{"formula": "PdPtSe2", "sg": "P42/m", "case": "temperature: 300, grain: 50", "xc": "Boltzmann equation in r2SCAN", "mean width of the phonons, as a share of their frequency, at 300 K by the Boltzmann equation in r2SCAN [%]": 0.52, "share of the lattice thermal conductivity that is tunnelling between modes at 300 K by the Boltzmann equation in r2SCAN [%]": 1.01}
{"formula": "Al2TiO5", "sg": "Pnnm", "xc": "HSE06", "theoretical band gap [eV]": 4.08}
{"formula": "ordered Zr0.5Ti0.5RuTe", "sg": "P-4m2", "xc": "r2SCAN", "shear modulus [GPa]": 63, "Young's modulus [GPa]": 165}
{"formula": "TlAgGeTe3", "sg": "Cc", "xc": "r2SCAN", "net magnetic moment [μB/atom]": 0.00}
{"formula": "NdHf3S6", "sg": "I41/amd", "xc": "r2SCAN+rVV10", "remark": "4f levels left out", "theoretical band gap [eV]": 0.00}
{"formula": "Bi2Sb", "sg": "P-3m1", "xc": "r2SCAN+rVV10", "density [g/cm³]": 9.23, "energy above competing phases [meV/atom]": 69, "cohesive energy [eV/atom]": 2.55, "states at Fermi level [per eV per atom]": 0.51, "experiment": "Bi2Sb (R-3m): density 8.886 g/cm³ (287.15 K, specific gravity of Bi-Sb alloy)"}
{"formula": "CdBeSe2", "sg": "I-42d", "xc": "HSE06", "net magnetic moment [μB/atom]": 0.00}
{"formula": "PdScTe", "sg": "Pnma", "case": "(102) surface", "xc": "r2SCAN", "remark": "perhaps lowered by a distortion", "surface energy [J/m2]": 0.20}